DFT results

According to r2SCAN-D4/SMD//B3LYP-D4, the aqueous cleavage of the Si-B bond of Si(OH)3-BH3⁻ (a cluster model of boron-doped silicon) by OH⁻ (3 additional explicit water molecules, 1 M etchant, dissociative pathway) (remark: this method missed its lab check; continuum solvation is poor at so high a charge) has a ΔG(separated reactants → reactant complex) at 25 °C of 7.1 kJ/mol, a Gibbs energy of the first transition state relative to the separated reactants (Si-B breaks and 2 H transfers, 25 °C) of 106.6 kJ/mol, a G(intermediate) − G(separated reactants) at 25 °C (bond cleaved, no new bond in its place) of 15.0 kJ/mol, a relative free energy of TS2 at 25 °C (Si-O bond formation, separated reactants taken as zero) of 47.1 kJ/mol and a G(product complex) − G(separated reactants) at 25 °C of -111.2 kJ/mol.

According to PBE0-D3(BJ)/SMD//B3LYP-D4, the reaction of H$_3$PO$_4$ with Si(CH$_3$)$_3$–NHSiH$_3$ (model compound for SiCN) that cleaves the Si–N linkage in aqueous solution (explicit solvation by 3 extra waters, 1 molar etchant, direct channel, not via an adduct) (remark: this method missed its lab check) has a ΔG(separated reactants → reactant complex) at 25 °C of 2.8 kJ/mol, a ΔG‡ relative to separated reactants (Si-O forming, Si-N breaking, 25 °C) of 50.0 kJ/mol and a G(product complex) − G(separated reactants) at 25 °C of -46.7 kJ/mol.

At the ωB97M-V/C-PCM//B3LYP-D4 level, the aqueous cleavage of the Si-H bond of Si(OSiH3)3-H (a cluster model of silicon's native oxide) by water (helped by H3PO4) (plus 3 explicit H2O, etchant conc. 1 M, proceeding associatively) (remark: this method missed its lab check) shows a ΔG(separated reactants → reactant complex) at 25 °C of 34.2 kJ/mol, a ΔG(INT) vs. separated reactants (adduct, 25 °C) of 92.3 kJ/mol, a relative Gibbs free energy of transition state 2 at 25 °C (Si–H bond cleavage plus 2 H transfers, separated reactants = 0) of 112.8 kJ/mol and a G(product complex) − G(separated reactants) at 25 °C of -58.6 kJ/mol.

According to LC-ωPBE-D3(BJ)/SMD//B3LYP-D4, the reaction of H$_3$PO$_4$ with InCl$_2$(H$_2$O)–PH$_2$ (model compound for InP) that cleaves the In–P linkage in aqueous solution (pathway with the entering group first bound to the metal, at 1 M etchant with 3 more explicit waters) (remark: this method missed its lab check; includes the metal's uptake of water; the metal may hold too few waters) has a ΔG(separated reactants → reactant complex) at 25 °C of 13.4 kJ/mol, a ΔG$_{TS1}$ relative to the sum of the isolated reactants (In–O bond making, T = 25 °C) of 31.6 kJ/mol, a ΔG of the first intermediate (bond unbroken, new non-aqua ligand on the metal) vs. separated reactants at 25 °C of -9.3 kJ/mol, a Gibbs free energy of TS2 (2 H transfers) relative to the separated reactants at 25 °C of 35.5 kJ/mol, a free energy of intermediate 2, with the bond unbroken and a new non-aqua ligand on the metal centre, relative to the isolated reactants at 25 °C of -21.8 kJ/mol and a Gibbs free energy change from the isolated reactants to transition state 3 (indium–phosphorus bond scission) at 25 °C of 6.2 kJ/mol.